Calculated properties

Crystal, System, Theory, Vibrational frequency of S in the fixed host (lowest of three modes) [cm⁻¹], Vibrational frequency of S in the fixed host (middle of three modes) [cm⁻¹], Vibrational frequency of S in the fixed host (highest of three modes) [cm⁻¹]
atomic S adsorbed on ferromagnetic Ni(111), "2.1 S atoms/nm², most stable site", rev-vdW-DF2, 209, 216, 349